First-principles data

compound; space group; system; functional; remark; result
Ce1 Rh3; Pm-3m, No. 221; neutral missing Ce atom, Ce-rich chemical potentials; r²SCAN; ends as Rh on Ce's site, 4.9 Å from a vacancy of Rh; Δμ_tot 0.0 μ_B
Au1 O12 Sc6; R-3, No. 148; -; HSE06; -; max. abs. magnetic moment per O atom (within atomic spheres) 0.30 μ_B
Au1 P2 Sc1; P4/nmm, No. 129; 197Au Mössbauer spectrum; r²SCAN; -; "quadrupole splitting (QS) at the Au site 1.43 mm/s; V_zz(Au) 13.5 ×10²¹ V/m²; asymmetry parameter of the electric field gradient at Au 0.00"
amorphous Ta38Ni26B22W14; -; -; r²SCAN; "a learned potential made the glass; the density missed its lab check"; "mean coordination by solid-angle shells 11.657; mean bond length by solid-angle shells 2.683 Å"
double perovskite Ba2ScTaO6; Fm-3m; W on Ta's site; r²SCAN with HSE06 band edges; further charges may be stable; zero-phonon line (ZPL) for hole capture at q = 0 3.86 eV
Ce1 Mn1 O4 Rb2; P2/m, No. 10; -; r²SCAN with spin–orbit coupling; -; "orbital moment of Mn with magnetisation in the [1 0 −0.21] direction 0.001 μ_B; m_orb(Mn) for M ∥ b 0.002 μ_B"
W/AlGaAs2(001) Schottky junction; -; -; r²SCAN with HSE06 band edges; "this method failed a lab check: a barrier's change between two contacts on one III–V crystal; this method failed a lab check: a barrier's change between two nitrides or other such compounds on Si or Ge"; "Schottky barrier to the conduction band 0.84 eV; Schottky barrier to the valence band 0.90 eV"
Ni6 Rh1 V1; Amm2, No. 38; -; r²SCAN with spin–orbit coupling; -; "magnetocrystalline anisotropy constant 0.038 MJ/m³; MAE 0.0030 meV per magnetic atom"